Computed values

ωB97M-V//ωB97X-D3(BJ) gives the gas-phase dissociative electron attachment e⁻ + Hdmae → NMe2⁻ + CH2CH2OH (parent molecule: 2-dimethylaminoethanol) (remark: not checked against measurements) a thermochemical threshold E_th(0 K) of 2.93 eV.
PBEsol (partly with r2SCAN force constants) + T-matrix and Boltzmann transport predicts that a Fe_B center in zinc-blende boron arsenide (charge-neutral paramagnetic centers with 1 unpaired electron, N_def = 1×10^20 cm^-3) (remark: the same calculation in r2SCAN missed its lab check; leaves out scattering by the defect's spin or reorientation; rough, as its spin state depends on the k-points) has a lattice thermal conductivity κ_L at 200 K of 89.8 W/(m K), a lattice thermal conductivity κ_L at 400 K of 76.7 W/(m K) and a lattice thermal conductivity κ_L at 600 K of 66.5 W/(m K).
HSE06 ΔSCF on r2SCAN+rVV10 geometries gives a Cl atom (bonded to Ti; accepting an H bond from O; one of 3 alike) of intact adsorbed TiCl4 on amorphous InGaZnO4 with 6.9 OH per nm² (coverage 0.86 per nm²) (remark: not checked against measurements; one small patch, and a learned potential made the glass; the surface is metastable, as it has a lower form; a bond of the surface opens) a Cl 2p3/2 XPS chemical shift referenced to the Cl atom bonded to Ti in the free TiCl4 molecule of -2.46 eV.
optB88-vdW on rev-vdW-DF2 geometries gives an ordered monolayer of the phosphonic acid C8H19O3P (R-PO(OH)2 → RPO3* + H2, R = octyl) on pristine Mo(110) (remark: not checked against measurements; a small difference, which magnifies errors) a differential reaction energy per molecule from 3.58 to 4.09 molecules/nm² (negative = favorable) of -3.9 eV and a differential reaction energy per molecule from 4.09 to 4.77 molecules/nm² (negative = favorable) of -3.8 eV.
HSE06 on r2SCAN geometries predicts that a Ga atom (bonded to 5 O at 1.93 to 2.00 Å) in amorphous In-Ga-Zn oxide (In:Ga:Zn = 4:1:1) (defect-free, quenched sample 1) (remark: such values missed their lab check; a learned potential made the glass) has a ⁷¹Ga quadrupole coupling constant (C_Q) of 27.0 MHz.
rev-vdW-DF2 gives free-standing ML MoSi2N4 with O incorporated on an interior N lattice site (remark: depends on the cell's size; not checked against measurements) a formation energy when neutral (from O2 gas and N2 gas) of -0.57 eV.
ωB97M-V/SMD//B3LYP-D4 with no outer waters gives the aqueous species Cr(C2O4)(H2O)4⁺ (octahedral, quartet, ligand bound by 2 carboxyl O; ligand, in any protonation state: oxalate) a highest occupied molecular orbital (HOMO) energy of -10.155 eV, an energy of the lowest unoccupied molecular orbital (which may be diffuse) of 0.090 eV, a continuum solvation energy of -563.8 kJ/mol and a dipole moment about the center of mass of 29.07 D.
HSE06 hybrid DFT predicts that C_i near the SiO2/4H-SiC(11-20) interface (in amorphous SiO2, 0.9 Å from interface 1, coordinated by 1 C and 2 Si in charge state +2 and by 1 C and 2 Si in charge state -2) (remark: one site in one model; includes a wider rearrangement of the stack; its depth differs with its charge; this method missed its lab check) has an effective correlation energy U (negative for negative-U behavior), charge state +1 of 0.74 eV.
rev-vdW-DF2 gives an adatom of Se on free-standing monolayer 2H-MoS2 a most stable charge state for E_F at midgap of 0.00 e.
r2SCAN meta-GGA predicts that S trapped at a vacancy of Cu in copper dialuminide (I4/mcm) (S with 5 Al and 1 Cu neighbors, one Al having left its site to become an antisite on the Cu sublattice) has a lowest of the three local vibrational mode energies of S (host atoms fixed) of 26 meV, an intermediate ħω of the three localized S modes in a rigid host lattice of 31 meV and a highest vibrational mode energy ħω of S (host atoms fixed) of 33 meV.
r2SCAN+rVV10 gives the band of the C-C stretch of CH3 bonded to C (mixed with the rock of CH3 bonded to C; skeletal bend at S bonded to C and three Co; one mode per cell) at the reacting site after the step EtSH → SEt* + H* (EtSH dissociates at a bond to H) on bare Co(0001) surface (computational cell 0.8 nm² in area) (remark: the product may have lower forms) an average interatomic distance in the bonds that stretch of 1.511 Å, a bond-parallel Cartesian force constant k_∥ between the two bonded atoms of 19.2 eV/Å² and an assigned motion's contribution to the vibrational band of 43 %.
r2SCAN+rVV10 predicts that the reaction N-H* + Hf(NMe2)4 → N-Hf(NMe2)3* + HNMe2 (Hf(NMe2)4 = tetrakis(dimethylamido)hafnium) at a full inhibitor layer of 2,2,6,6-tetramethyl-3,5-heptanedione (enol) (bound by Hthd + NH2* → C11H19O2* + NH3; 1.7 per nm²), less one molecule per cell, on a-Si3N4 with an areal density of 4.3 per nm² for NH2 and 4.3 per nm² for NH (1.16 nm² of surface per supercell) (remark: not checked against measurements; its edge-sharing tetrahedra may be unusually reactive; one patch of a glass that a learned potential made; the reference layer relaxed to a lower form; the slab has a lower form) has an energy of the transition state with respect to the separated reactants of -0.02 eV, an activation energy E_a referenced to the adsorbed state of 1.03 eV, a TS energy on the inhibited surface relative to that on the uninhibited surface, each at its best site of 0.89 eV, an energy of the adsorbed products relative to the separated reactants of -0.93 eV and a ΔE_r for non-interacting reactants going to non-interacting products of -0.40 eV.
ωB97M-V/SMD//B3LYP-D4 with 12 explicit outer waters predicts that the aqueous species In(C4H4O6)(H2O)4⁺ (octahedral, singlet, ligand bound by 1 alcohol O and 1 carboxyl O, protonated at alcohol O and carboxyl O; ligand, in any protonation state: L-tartrate) has an intrinsic atomic orbital charge summed over the explicit outer waters of 0.33 e.
ωB97M-V/SMD//B3LYP-D4 with no outer waters predicts that Ga(C3H5O3)(H2O)4²⁺ (aq) (octahedral, singlet, ligand bound by 1 alcohol OH and 1 carboxyl O, protonated at coordinated alcohol O; ligand, in any protonation state: L-lactate) has a Wiberg bond index (WBI) for Ga–O(carboxyl) of 0.50, a Wiberg bond order from Ga to the ligand's alcohol OH of 0.37, a minimum Ga–water Wiberg bond order of 0.38 and a maximum Ga–OH₂ Wiberg bond index of 0.40.
unimolecular rate theory on ωB97M(2)//PBE0-D3(BJ) gives gaseous Al(CH3CH(CH2)CH3)2(MeCp) (10 Pa in a N2 background of 100 Pa) (remark: the same calculation in ωB97M-V missed its lab check on main-group rates) a log10 of the total unimolecular decomposition rate constant in s⁻¹ at 100 °C, one-step channels of -7.4, a log10 of the total unimolecular decomposition rate constant in s⁻¹ at 200 °C, one-step channels of -3.1, a log10 of the total unimolecular decomposition rate constant in s⁻¹ at 300 °C, one-step channels of -0.3, a log10 of the total unimolecular decomposition rate constant in s⁻¹ at 400 °C, one-step channels of 1.7 and a T(k_tot = 0.01 s⁻¹) for one-step unimolecular decomposition of 235 °C.
r2SCAN + T-matrix and Boltzmann transport gives Ni on Mg's site in MgO (Fm-3m) (neutral, 2 unpaired electrons, 1e20 defects/cm³) (remark: this method missed its lab check; leaves out scattering by the defect's spin or reorientation) a lattice thermal conductivity κ_L at 200 K of 69.7 W/(m K), a lattice thermal conductivity κ_L at 400 K of 34.2 W/(m K) and a lattice thermal conductivity κ_L at 600 K of 22.0 W/(m K).
r2SCAN with semicore states gives an O atom (bonded to 1 In and 2 Ga at 1.89 to 2.22 Å) in a-In–Ga–Zn–O with cation ratio In:Ga:Zn = 1:4:1 (melt-quench model no. 2, without defects) (remark: such values missed their lab check; a learned potential made the glass) a ¹⁷O quadrupolar coupling constant C_Q of 4.92 MHz.
optB88-vdW//rev-vdW-DF2 gives the reaction AlH(CH3CH(CH3)O)* → Al(CH3CH(CH3)O)* + H* on Al-terminated γ-TiAl(110) (remark: the same calculation in rev-vdW-DF2 missed its lab check) an activation energy from the adsorbed reactant of 0.53 eV.
HSE06+rVV10 on r2SCAN+rVV10 geometries gives one Cd atom on a free-standing h-BN sheet, one layer thick, with a 21.8° grain boundary built from 5-7 dislocation cores with B-B bonds (remark: the same calculation in r2SCAN+rVV10 missed its lab check) an adsorption energy at the most stable site, relative to the isolated atom (positive = bound) of 0.20 eV, a ΔE_TS for atom permeation, referenced to the gas-phase atom of 7.45 eV, a ΔE at the most stable site, relative to an adatom on the defect-free sheet of -0.04 eV and a transition-state energy for passing through the sheet, relative to an adatom on the pristine sheet of 7.62 eV.
PBE0-D3(BJ) predicts that the gas-phase reaction GaMe2(NMe2) → GaMe(NMe2) + Me has a r(Ga-C), leaving ligand, reactant geometry of 1.957 Å, a total Wiberg-Mayer bond order to the leaving ligand of 0.89, a relaxed force constant of the breaking bond of 234 N/m, a sum of Bader atomic charges over the leaving ligand in the reactant of -0.42 e and an electronic bond dissociation energy without fragment relaxation of 363 kJ/mol.
r2SCAN meta-GGA predicts that an O atom (bonded to 1 In and 2 Ga; 1.74 Å from the defect) at interstitial H (charge -1; as a hydroxyl; nearest metals Zn at 2.4 Å, In at 2.7 Å, In at 2.8 Å, Ga at 2.8 Å and Ga at 3.0 Å) in a-In–Ga–Zn–O with cation ratio In:Ga:Zn = 1:3:2 (remark: not checked against measurements; a learned potential made the glass; it may ionize in a larger cell; metals trap two of the electrons, and in HSE06 such forms are almost never as stable as charge +1; without the cell's charged background, about 0.2 eV higher per unit of positive charge; with the core hole its sign may differ) has an O 1s binding energy shift in the initial-state approximation, relative to the O mean in the pristine film of -0.23 eV and a defect-induced initial-state shift in the O 1s binding energy of the same atom of -0.06 eV.
r2SCAN meta-GGA predicts that N_i diffusion in AlIr (Pm-3m) (remark: not checked against measurements; the real crystal is probably full of vacancies, unlike this ideal one) has a 3D migration energy barrier E_m without zero-point correction of 0.55 eV and a ZPE-corrected migration barrier for 3D diffusion of 0.54 eV.
transition-state theory on rev-vdW-DF2//r2SCAN+rVV10 predicts that Mo(CO)6 adsorbed on bare Pt(111) (1.07 nm² cell, gas at 10 Pa) (remark: this method missed its lab check on desorption; a lower, reacted state exists; its electronic state is in doubt) has a log10 of the equilibrium fractional coverage by the intact molecule at 250 °C, ignoring reactions of 0.0.
RPBE//rev-vdW-DF2 predicts that the reaction Ru(CH2CHCHCH2)(PhEt)(g) + 12 O2(g) → Ru(s) + 12 CO2(g) + 8 H2(g) (PhEt: ethylbenzene) (remark: this method missed its lab check, putting depositions too far uphill) has a reaction energy (electronic) of -47.05 eV, a ΔG_rxn (200 °C, each gas at 1 bar) of -51.88 eV, a ΔG_rxn (300 °C, each gas at 1 bar) of -52.66 eV and a ΔG_rxn (400 °C, each gas at 1 bar) of -53.46 eV.
optB88-vdW//rev-vdW-DF2 predicts that CH2CN on Co/Si-terminated CoSi2(110) (remark: the same calculation in rev-vdW-DF2 missed its lab check) has a ΔE_f (vs. CH4(g), NH3(g), H2(g)) of 2.51 eV.
ωB97M-V//ωB97X-D3(BJ) predicts that the gas-phase dissociation WF5(OtBu)⁻ → WF4(OtBu)⁻ + F (remark: not checked against measurements) has a D(0 K) of 5.63 eV.
r2SCAN + a wind-force scattering model predicts that the jump of one solute Mg atom into a neighboring Cu vacancy in copper (Fm-3m) (jump distance 2.53 Å, fractional displacement (0, 0.5, 0.5)) (remark: this method missed its lab check; the calculated sign isn't robust) has an electron-wind coefficient K = Z*_wind ρ for current along the jump (negative for a push along the electron flow) of -9 μΩ·cm.
LAK on r2SCAN geometries gives an O atom (bonded to 3 In and 1 Zn; 2.73 Å from the defect) at an O vacancy holding one H (charge +1; as H on metal; the missing O was bonded to 1 In, 1 Ga and 1 Zn; nearest metals Ga at 1.8 Å, Zn at 1.9 Å, In at 2.2 Å, In at 3.5 Å and Ga at 3.5 Å) in a-In–Ga–Zn–O with cation ratio In:Ga:Zn = 2:1:2 (remark: such values missed their lab check; a learned potential made the glass; the sign means little, as η is near 1) a ¹⁷O quadrupolar coupling constant C_Q of -1.95 MHz.
scalar-relativistic PBE0 gives a single gas-phase pair of neutral Si and In atoms (lowest electronic state found, head-on collision, vs. center-of-mass energy) (remark: not checked against measurements) a minimum approach distance at an energy of 1 eV of 1.916 Å, a minimum approach distance at an energy of 3 eV of 1.793 Å, a minimum approach distance at an energy of 10 eV of 1.567 Å, a minimum approach distance at an energy of 30 eV of 1.305 Å, a minimum approach distance at an energy of 100 eV of 1.019 Å and a minimum approach distance at an energy of 300 eV of 0.789 Å.
ωB97M(2)//PBE0-D3(BJ) predicts that the gas-phase reaction TiH(NMe2)3 → TiH(NMe2)2 + NMe2 (remark: not checked against measurements) has a bond dissociation enthalpy at 298 K of 356.9 kJ/mol.
LAK gives La2Ni2In (Pbam) (r2SCAN structure, axes c < a < b) a Fermi velocity averaged over the Fermi surface of 3.55 ×10⁵ m/s.
optB88-vdW//rev-vdW-DF2 gives the elementary step N(CH3)2* + * → CH3NCH2* + H* on NbSi2(10-12) with Si termination (remark: the same calculation in rev-vdW-DF2 missed its lab check) an activation energy from the adsorbed reactant of 1.45 eV.